crystal & space group & case & functional & remark & result \\
\hline
baddeleyite (ZrO$_2$) & - & pair made of a substitutional nitrogen impurity at the oxygen site and a substitutional lanthanum impurity at the zirconium site (N$_{\mathrm{O}}$–La$_{\mathrm{Zr}}$), charge +3, spin 1/2, on the O site with 3 Zr at a mean 2.09 Å, about C1 symmetry, nucleus: Zr with 7 O at 2.04 to 2.31 Å, 3.08 Å from the atom with the most spin & PBEsol on HSE06 geometries & the isotropic part lacks core polarization & ⁹¹Zr anisotropic hyperfine coupling constant b (A∥ = a + 2b) -2.93 MHz \\
CH$_3$CH$_2$CH$_3$ adsorbed on θ-CuAl$_2$(101) (Al/Cu-terminated) & - & - & optB88-vdW//rev-vdW-DF2 & the same calculation in rev-vdW-DF2 missed its lab check on binding energies & adsorption Gibbs free energy ΔG$_{ads}$(T, p) at T = 200 °C and p = 10 Pa, harmonic approximation 0.71 eV; adsorption Gibbs free energy ΔG$_{ads}$(T, p) at T = 300 °C and p = 10 Pa, harmonic approximation 0.92 eV; adsorption Gibbs free energy ΔG$_{ads}$(T, p) at T = 400 °C and p = 10 Pa, harmonic approximation 1.12 eV \\
amorphous 3:1:1 indium-gallium-zinc oxide & - & In atom (bonded to 5 O; 3.59 Å from the defect) at an O vacancy holding one H (charge -1; as H on metal; the missing O was bonded to 2 In and 2 Zn; nearest metals Zn at 1.7 Å, In at 1.9 Å, Zn at 2.2 Å, In at 2.4 Å and Zn at 3.3 Å) & HSE06 on r2SCAN geometries & such values missed their lab check, which had only other elements; a learned potential made the glass; it may ionize in a larger cell; metals trap two of the electrons, and in HSE06 such forms are almost never as stable as charge +1 & ¹¹⁵In quadrupolar coupling constant C_Q 143 MHz \\
Al2SbAs & P-4m2 & interstitial O, an ordered alloy & DD-RSH-CAM & not converged with the cell's size; a lower state may be missing; spin-orbit coupling matters here, and is left out; a charge may not be stable; this method missed its lab check & ε(1+/0) − E$_v$ 0.11 eV; E$_c$ − ε(1+/0) 1.31 eV \\
rutile GeO2 & P42/mnm & Nb on Ge's site, net spin 0 μB at charge +1 and 1 μB at charge 0 & HISS + one-dimensional multiphonon theory with HSE06 coupling & other routes probably dominate; such values missed their lab check badly, and real capture can be far faster & σ$_n$ (direct multiphonon, 300 K, q = +1) 1.1e-16 cm² \\
N$_2$H$_4$* → NH$_2$NH* + H* on Mo(321) precovered with 1.2 C$_6$H$_6$/nm² & - & surface cell area 1.67 nm² & optB88-vdW//rev-vdW-DF2 & not checked against measurements & ΔE$_{rxn}$ (species adsorbed separately) -1.18 eV \\
monoclinic HfO$_2$ & P2$_1$/c & pair made of a substitutional sulfur impurity at the oxygen site and a substitutional indium impurity at the hafnium site (S$_{\mathrm{O}}$–In$_{\mathrm{Hf}}$), charge 0, spin 1/2, on the O site with 3 Hf at a mean 2.08 Å, about C1 symmetry, nucleus: Hf with 7 O at 2.07 to 2.24 Å and 1 S at 2.82 Å, 2.82 Å from the atom with the most spin & DD-PBE0 on HSE06 geometries & this charge is never the stable one & local spin population from Voronoi analysis -0.009 electrons \\
amorphous 2:1:1 indium-gallium-zinc oxide & - & O atom (bonded to 2 In, 1 Ga and 1 Zn; 2.60 Å from the defect) at an O vacancy holding one H (charge -1; as H on metal; the missing O was bonded to 1 In, 1 Ga and 1 Zn; nearest metals Ga at 1.5 Å, In at 1.8 Å, Zn at 2.1 Å, In at 3.6 Å and In at 3.6 Å) & HSE06 on r2SCAN geometries & such values missed their lab check; a learned potential made the glass; it may ionize in a larger cell; metals trap two of the electrons, and in HSE06 such forms are almost never as stable as charge +1 & ¹⁷O C_Q 3.41 MHz \\
amorphous InGaZnO$_4$ with a low mass density of 5.24 g cm⁻³ & - & O atom (neighbours Ga at 1.75 Å (which has 3 O), Zn at 1.98 Å (5 O), Zn at 2.01 Å (4 O); 3.06 Å from the defect) at an O vacancy (charge +2; the missing O was bonded to 2 Ga and 1 Zn; nearest metals Ga at 2.3 Å, Ga at 2.8 Å, Zn at 3.4 Å and In at 4.0 Å), broadening width 1 eV, energies corrected to reproduce the experimental peak in ZnO & LAK with a full core hole on r2SCAN geometries & not checked against measurements; a learned potential made the glass & maximum cross-section σ$_{max}$ of the 1st of 3 O K-edge absorption peaks 0.50 Mb; O K-edge XAS peak cross-section (peak 2 of 3) 0.82 Mb; O K-edge NEXAFS cross section at the 3rd of 3 maxima 0.77 Mb \\
SiH3N(CH3)2 adsorbed on Si-terminated tetragonal WSi2(112) precovered with 14.5 Si per nm² & - & 1.24 nm² cell & rev-vdW-DF2 & the search may have missed a lower arrangement of the layer & closest N(ads)–Si(surf) contact 2.02 Å; d_C–N of the adsorbed species 1.50 Å; d_N–Si of the adsorbed species 1.83 Å; longest intra-adsorbate Si-H bond length 1.50 Å \\
(2×1)-reconstructed Ge(100) surface with each dimer atom capped by a single H & - & etch step (*Ge)2(*GeH)GeH + F2(g) → (*Ge)2(*GeH)GeF + HF(g) (F2 replacing H), 1.28 nm² surface cell & RPBE//r2SCAN+rVV10 & not checked against measurements; the molecule's second half may instead land elsewhere or escape & energy change on forming the adsorbed products from the separated reactants -5.66 eV; desorption energy of the gas-phase product -0.07 eV \\
amorphous Ga-Zn-O with Ga:Zn = 1:2 & - & Zn atom (bonded to 5 O; 3.88 Å from the defect) at an O vacancy holding two H (charge 0; as two H on metals; the missing O was bonded to 2 Ga and 1 Zn; nearest metals Zn at 1.7 Å, Ga at 2.3 Å, Ga at 2.3 Å, Zn at 3.4 Å and Ga at 3.4 Å) & HSE06 on r2SCAN geometries & such values missed their lab check; a learned potential made the glass; the sign means little, as η is near 1 & ⁶⁷Zn quadrupole coupling constant (C_Q) 19.2 MHz \\
Ag_4 cluster supported on a MoSe$_2$ monolayer & - & no reaction with the surface & rev-vdW-DF2 & the same calculation in r2SCAN+rVV10 missed its lab check & E$_{upright}$/heaped − E$_{flat}$ -0.13 eV \\
Rh(100) slab with adsorbed atomic B & - & - & r2SCAN+rVV10//rev-vdW-DF2 & the same calculation in rev-vdW-DF2 missed its lab check & ΔE$_f$ [BH$_3$(g)/H$_2$(g) reference] -2.52 eV \\
Cu & Fm$\bar{3}$m & substitutional Co-Mn pair (both on Cu sites), supercell of 108 sites, pair 3.57 Å apart on sites 3.57 Å apart with 4 host neighbours in common, moments aligned parallel & DFT-r2SCAN & this method missed its lab check on indium's pairs in Cu and Ag; a lower filling of the d orbitals may be missing & binding energy E$_b$ (positive values indicate an attractive interaction) 0.012 eV \\
NiSi & Pnma & lanthanum diffusion by exchange with a vacancy, Si sublattice, paired with V_Si, lattice parameters b < a < c & RPBE on r2SCAN geometries & not checked against measurements; may not be converged with the cell's size; the host rearranges differently round the pair and the lone vacancy & solute–vacancy binding energy (positive = attractive) 1.87 eV \\